Calculated properties

r²SCAN run on strontium copper silicide (Sr3Cu9Si2) in Immm, orthorhombic finished: average Bader volume of Sr = 19.6 Å³, average Bader volume of Cu = 17.3 Å³, average Bader volume of Si = 20.1 Å³
r2SCAN+U+rVV10 run on CdFe2I8 in C2/m finished: average Bader volume of Cd = 18.7 Å³, average Bader volume of Fe = 14.1 Å³, average Bader volume of I = 47.5 Å³
r²SCAN run on gadolinium zirconium oxide (Gd2Zr2O7) in P2_1/c, monoclinic finished: average Bader volume of Gd = 14.8 Å³, average Bader volume of Zr = 10.6 Å³, average Bader volume of O = 14.3 Å³
r²SCAN run on strontium palladium bismuth antimonide (Sr2Pd6BiSb) in C2/m, monoclinic finished: average Bader volume of Sr = 20.1 Å³, average Bader volume of Pd = 23.0 Å³, average Bader volume of Bi = 28.3 Å³, average Bader volume of Sb = 24.6 Å³
r²SCAN run on CaCu5-type YFe5 finished: average Bader volume of Y = 15.0 Å³, average Bader volume of Fe = 15.0 Å³
r2SCAN+U run on CaCr4(PO4)4 in P1, triclinic finished: average Bader volume of Ca = 12.6 Å³, average Bader volume of Cr = 9.4 Å³, average Bader volume of P = 2.8 Å³, average Bader volume of O = 14.7 Å³
r²SCAN run on intermetallic Sc2NbCu in P4/mmm, tetragonal finished: average Bader volume of Sc = 12.1 Å³, average Bader volume of Nb = 28.6 Å³, average Bader volume of Cu = 21.9 Å³
r²SCAN run on intermetallic MgTiAl2 in P4/mmm, tetragonal finished: average Bader volume of Mg = 5.7 Å³, average Bader volume of Ti = 14.5 Å³, average Bader volume of Al = 23.5 Å³
r²SCAN run on silver tantalum sulfide (AgTaS3) in Pnma, orthorhombic finished: average Bader volume of Ag = 20.6 Å³, average Bader volume of Ta = 12.1 Å³, average Bader volume of S = 26.3 Å³
r2SCAN+rVV10 run on TlNCl in Immm, orthorhombic finished: average Bader volume of Tl = 33.6 Å³, average Bader volume of N = 19.0 Å³, average Bader volume of Cl = 29.7 Å³
r²SCAN run on intermetallic LaScNi2 in R-3m, rhombohedral finished: average Bader volume of La = 23.6 Å³, average Bader volume of Sc = 12.7 Å³, average Bader volume of Ni = 22.0 Å³
r2SCAN+rVV10 run on Ba2IClF2 in P4mm finished: average Bader volume of Ba = 24.9 Å³, average Bader volume of I = 47.7 Å³, average Bader volume of Cl = 33.4 Å³, average Bader volume of F = 14.3 Å³
r2SCAN+rVV10 run on nickel thorium chloride (NiTh6Cl15) in Im-3m, cubic finished: average Bader volume of Ni = 25.4 Å³, average Bader volume of Th = 22.5 Å³, average Bader volume of Cl = 34.3 Å³
r²SCAN run on CaSc3Al8 in R3m finished: average Bader volume of Ca = 13.5 Å³, average Bader volume of Sc = 13.3 Å³, average Bader volume of Al = 21.4 Å³
r2SCAN+rVV10 run on platinum vanadium telluride (PtV2Te6) in C2/m, monoclinic finished: average Bader volume of Pt = 22.9 Å³, average Bader volume of V = 11.0 Å³, average Bader volume of Te = 30.8 Å³
r²SCAN run on intermetallic Sc5MnRh6 in Immm, orthorhombic finished: average Bader volume of Sc = 9.9 Å³, average Bader volume of Mn = 12.3 Å³, average Bader volume of Rh = 21.9 Å³
r2SCAN+rVV10 run on palladium chromium telluride (Pd2CrTe6) in C2/m, monoclinic finished: average Bader volume of Pd = 17.6 Å³, average Bader volume of Cr = 12.0 Å³, average Bader volume of Te = 32.4 Å³
r²SCAN run on intermetallic CaAgZn in Ima2, orthorhombic finished: average Bader volume of Ca = 14.9 Å³, average Bader volume of Ag = 27.5 Å³, average Bader volume of Zn = 22.9 Å³
r2SCAN+rVV10 run on potassium sodium zinc sulfide (KNaZnS2) in C2/c, monoclinic finished: average Bader volume of K = 23.1 Å³, average Bader volume of Na = 9.4 Å³, average Bader volume of Zn = 14.1 Å³, average Bader volume of S = 36.8 Å³
r²SCAN run on intermetallic CeNiIn4 in Cmcm, orthorhombic finished: average Bader volume of Ce = 23.2 Å³, average Bader volume of Ni = 16.5 Å³, average Bader volume of In = 24.0 Å³
r2SCAN+U run on manganese tantalum oxide (Mn6TaO12) in R-3, rhombohedral finished: average Bader volume of Mn = 8.1 Å³, average Bader volume of Ta = 9.0 Å³, average Bader volume of O = 12.0 Å³
r²SCAN run on Mn2Co2GaGe in Pmc21 finished: average Bader volume of Mn = 11.1 Å³, average Bader volume of Co = 12.7 Å³, average Bader volume of Ga = 13.5 Å³, average Bader volume of Ge = 15.1 Å³
r²SCAN run on Y2NiGa7 in P4mm finished: average Bader volume of Y = 16.7 Å³, average Bader volume of Ni = 16.4 Å³, average Bader volume of Ga = 18.8 Å³
r2SCAN+U run on nickel aluminum oxide (NiAl2O4) in Cm, monoclinic finished: average Bader volume of Ni = 8.5 Å³, average Bader volume of Al = 3.4 Å³, average Bader volume of O = 12.5 Å³